First-principles data

Formula  Space group  Case  lab value  Functional  Remark  Result
barium hexatitanate  P-1, triclinic  bismuth substituting for titanium  -  r2SCAN, against HSE06's band edges  -  defect's donor level, below the conduction-band bottom 2.05 eV; defect's acceptor level, above the valence-band top 2.25 eV; defect's deepest level, from the nearer band edge 2.05 eV
(1 1 0)-oriented Ca3Li4P4 surface  Immm, orthorhombic  -  -  the study of adsorption in HSE06+D4 (starting from r2SCAN's structures)  -  adsorption energy of CO by HSE06+D4 -0.95 eV
C14 Be2Fe  -  -  -  r2SCAN  -  mean linear thermal expansion at 300 K in the full quasi-harmonic approximation by r2SCAN 10.5 10⁻⁶/K; share of the positive part of the expansion at 300 K that modes with a negative Grüneisen parameter cancel, by r2SCAN 0.00 %
Be2MoTa2  P4/mbm, tetragonal  isolated Cu solute atom  -  r2SCAN  -  heat of solution of Cu 0.32 eV; heat of solution of Cu at saturation 0.42 eV; change of volume by one atom of Cu -2.8 Å³; excess of the heat at saturation over that from the element 0.10 eV
Fe8Cu16SbSi7Se32  C2, monoclinic  -  -  r2SCAN  -  energy of formation -0.35 eV/atom
Hg4SiSe6  Cc  (010) surface  -  r2SCAN+rVV10  -  surface energy 0.35 J/m2
SnRh2Ca  Fm-3m, cubic  -  -  r2SCAN  -  volume 17.5 Å³/atom
zinc-blende ZnS  F-43m  -  band gap = 3.8 eV (cubic, single crystal)  QSGW  -  calculated band gap 4.35 eV
pyrite-type zinc diselenide  -  -  -  r2SCAN+rVV10, from the elastic constants  -  longitudinal sound speed of a polycrystal 4.37 km/s; shear sound speed of a polycrystal 2.35 km/s; Debye temperature from the elastic constants 282 K
Ba3Pd2Zn7  I4/mmm  -  -  r2SCAN  -  net moment 0.00 μB/atom
(10-12)-oriented CuDySi surface  P6_3/mmc, hexagonal  -  -  RPBE  -  adsorption energy of N by RPBE -0.71 eV
FeCo6  C2/m  dilute Ga solute  -  r2SCAN  -  heat of solution of Ga -0.31 eV; heat of solution of Ga at saturation 0.31 eV; change of volume by one atom of Ga 1.6 Å³
(0 0 1)-oriented Al4Fe9La6As surface  I4/mcm, tetragonal  -  -  r2SCAN  on the La side of (001), next to La  barrier to splitting adsorbed N2 in r2SCAN 1.06 eV
CdZnTe2  I-42d  -  -  DD-r2SCANH with spin-orbit coupling  -  calculated band gap 1.87 eV
scheelite-type scandium orthovanadate  I4_1/a, tetragonal  -  -  r2SCAN  -  electronic permittivity 5.53; lowest optical vibration at Γ 185 cm⁻¹; highest vibration at Γ, with the longitudinal shift 914 cm⁻¹
InSiAs  Imm2  interstitial Br  -  r2SCAN+rVV10, against HSE06's band edges  -  defect's donor level, below the conduction-band bottom 0.25 eV; defect's deepest level, from the nearer band edge 0.25 eV
(1 1 -1)-oriented MoGdBa2O6 surface  I4/m, tetragonal  -  -  r2SCAN  -  surface energy 0.98 J/m2
(0 0 1)-oriented aurous bromide surface  P4_2/ncm, tetragonal  -  -  band alignment in G0W0 (on r2SCAN's bands)  -  ionisation energy by G0W0 at the most stable face 6.45 eV; electron affinity by G0W0 3.64 eV
Ag16Ga7Al8SbS32  I-4  -  -  r2SCANh  -  calculated band gap 1.93 eV
(1 1 0)-oriented ZnMgSi2P4 surface  I-4, tetragonal  -  -  band alignment (HSE06, as a correction to r2SCAN+rVV10)  from the mean of two faces 0.5 eV apart  limiting barrier from CdTe by HSE06 0.17 eV; barrier for holes from CdTe by HSE06 at the most stable face 0.17 eV; barrier for electrons from CdTe by HSE06 at the most stable face 0.25 eV
NiEuN  Pnma, orthorhombic  -  -  r2SCAN  -  net moment 2.00 μB/atom
Cu3SI  Pnma, orthorhombic  -  -  HSE06  -  calculated band gap 1.72 eV
lanthanum lutetium oxide  Pnma, orthorhombic  -  -  PBEsol, at the excited state's structure  -  depth of Ce³⁺'s 5d level below the conduction band 0.67 eV
SnZn2S4  I-42m, tetragonal  -  -  r2SCAN+rVV10  -  volume 22.0 Å³/atom